DFT (PBEsol) gives neutral antisite Ti on the Mg sublattice in Cu4TiMg in P4/mmm (24-atom cell) an electronic DOS in a window of about ±0.4 eV centered on the Fermi energy of 0.591 states/eV per atom, a spin polarization near the Fermi level of 5.85 % and a maximum spin magnetic moment on a single atom of 0.269 μB.
Stillinger-Weber (force field) predicts that Cd2Zn3TeSSe3 in Pm has an arithmetic mean of the Voigt and Reuss shear moduli of 31.08 GPa, a Young's modulus E in the Hill approximation of 80.42 GPa, a highest phonon frequency at q = 0 for the cell used in the calculation of 413.4 cm^-1, an excess enthalpy over a mechanical mixture of R3m Cd2Zn3S2Se3 and R3m Cd2Zn3Te2Se3 of 2.685 meV per atom, a Hill-averaged Poisson ratio of 0.294 and a longitudinal wave speed cL in a polycrystal of 4.443 km/s.
DFT (r2SCAN) predicts that a Si dopant on a Ge site in TiZr2GeO8 in P2 (1 in 4) has a substitutional energy of -2.69 eV.
DFT (r2SCAN) predicts that I substituting for Se (next to 4 Mg) in Mg2HgZn2Se5 in I-4m2 (1 in 25) has an a-axis lattice constant of 4.172 Å, a lattice parameter c of 29.84 Å, an average distance from the impurity site to the 4 nearest atoms of 2.928 Å and a volume change per atom of 2.212 %.